Computed values

r2SCAN run on three-coordinated Ge defect (2 × Ge, 1 × O neighbors) near the interface of Ge(001) with Al2O3, 0.3 Å into the Ge from interface 2, the lower (001) face of Ge against Al2O3, total charge +1, reaction: Ge-H + H on an anion → bare Ge + H2 (remark: one path at one site in one model; not checked against measurements) finished: initial-state energy relative to the isolated neutral dangling bond, gas-phase H2 and a hole at the Ge valence-band maximum = -0.71 eV, E(TS) w.r.t. isolated neutral DB + gas-phase H2 + hole at E_VBM(Ge) = 0.56 eV, product-state energy referenced to the neutral dangling bond alone, gaseous H2 and a hole at the valence band edge of Ge = 0.36 eV
r2SCAN run on Ge dangling bond (O_3≡Ge•) near the nitrided GeO2/Ge(001) interface, 5.1 Å into the amorphous GeO2 from interface 1, total charge +1, reaction: Ge-H + H on an anion → bare Ge + H2 (remark: one path at one site in one model; not checked against measurements) finished: initial-state energy relative to the isolated neutral dangling bond, gas-phase H2 and a hole at the Ge valence-band maximum = -0.77 eV